First-principles data

| Formula | Symmetry | Functional | Remark | Result |
|---|---|---|---|---|
| Pt3Ge | I4/mcm | r²SCAN + spin-orbit coupling | The undoped crystal's own electrons and holes change the coefficient by 10 μV/K or more up to 10²¹ per cm³ at 300 K, up to 10²¹ at 600 K and up to 10²¹ at 900 K, and the second set's often at heavier doping and lower temperature too. Those values hang on the overlap, and on giving electrons and holes the same relaxation time. HSE06 gives these bands no gap | relaxation-time-normalized electrical conductivity of the undoped crystal parallel to the a axis at room temperature 32 ×10¹⁸ per Ω m s; relaxation-time-normalized electrical conductivity of the undoped crystal parallel to the a axis at 600 K 45 ×10¹⁸ per Ω m s; relaxation-time-normalized electrical conductivity of the undoped crystal parallel to the a axis at 900 K 59 ×10¹⁸ per Ω m s; undoped electrical conductivity over relaxation time along the c axis at room temperature 40 ×10¹⁸ per Ω m s; undoped electrical conductivity over relaxation time along the c axis at 600 K 48 ×10¹⁸ per Ω m s; undoped electrical conductivity over relaxation time along the c axis at 900 K 56 ×10¹⁸ per Ω m s |
| MgAu2O4 | I41/a | r²SCAN + spin-orbit coupling | - | relaxation-time-normalized electrical conductivity of the undoped crystal parallel to the a axis at 900 K 0.00068 ×10¹⁸ per Ω m s; undoped electrical conductivity over relaxation time along the c axis at 900 K 0.00015 ×10¹⁸ per Ω m s |